Calculated properties

With PBEsol+D3, we obtain for a (112̄0)-oriented LuCsS₂ surface (P6₃/mmc) (5.9-Å-thick slab) an electron affinity of 1.7 eV.
Calculations on a (100)-oriented CuSeS surface (Pca2₁) (6.0-Å-thick slab) with PET-OMAD-S (machine-learned potential) yield a γ_surf of 0.2 J/m2.